DFT results

WMoIrPt [Pmmm] / SevenNet-l3i5 (machine-learned potential) (remark: without LO-TO splitting) / highest-frequency Γ mode without LO–TO splitting 188 cm^-1
Zn2GeO4 [Imma] / HSE / E_f -1.59 eV per atom
TiGe3C4 [P3m1] / GGA-PBEsol / volume per atom 12.2 Å3/atom
Cu2SnTe3 [Imm2], under 6 GPa pressure / SCAN / density of electronic states g(E) within roughly 0.2 eV on either side of the Fermi level 0.077 states/eV per atom
Ba2CuO3 [Immm], +1% [001] uniaxial strain / GGA-PBEsol / density of electronic states g(E) within roughly 0.2 eV on either side of the Fermi level 0.117 states/eV per atom / E(ε) − E(0) 0.651 meV per atom / uniaxial stress (tension positive) 1.239 GPa
Hf2Ge [I4/mcm], uniaxial strain ∥ [100]: +4.5%, transverse dimensions constant / MS0 (remark: doubtful) / density of electronic states g(E) within roughly 0.2 eV on either side of the Fermi level 0.352 states/eV per atom
CaAs2O6 [C2/m] / HSE / conduction-band effective mass 0.50 m_e
CsCaP [P4/nmm] / r²SCAN / volume per atom 34.9 Å3/atom
Ta2CrMnCo2 [C2/m] / PBEsol+SOC / net magnetic moment μ 0.07 μ_B/atom
ordered Hg0.5Cd0.5S [Cm] / GGA-PBEsol / volume per atom 25.0 Å3/atom
BaZnOTe [P63mc] / r²SCAN+D3(BJ) / hole effective mass mh* harmonically averaged over directions 0.371 m_e
Zr4C3N [Cmmm] / r²SCAN / volume per atom 12.8 Å3/atom